Computed values

Formula	Case	Method	Remark	Result
gaseous PPhCl2	name: dichloro(phenyl)phosphine	binary-encounter-Bethe (BEB) theory on G0W0 levels//ωB97X-D3(BJ)	not checked against measurements	E(σ_max) for electron-impact ionization 69 eV
V_O–N complex near the a-Al₂O₃/a-InGaZn₄O₇ interface	d_int = 0.2 Å (in a-Al₂O₃, from interface #1)	TASK	one site in one model; the glass itself may hold the carrier; the defect moves or rebonds away from this site; includes a wider rearrangement of the stack; the same calculation in HSE06 missed its lab check	E(+4/+2) − EV, with EV of amorphous InGaZn₄O₇ 0.08 eV